{"compound": "Ag at the Σ3 (111)[1-10] symmetric tilt grain boundary of bcc W", "system": "W substitutional site, 2.9 Å off the boundary plane, 1 solute/0.70 nm²", "method": "r2SCAN", "remark": "this method missed its lab check", "segregation energy from a substitutional site in bulk W (negative if bound) [eV]": 0.02}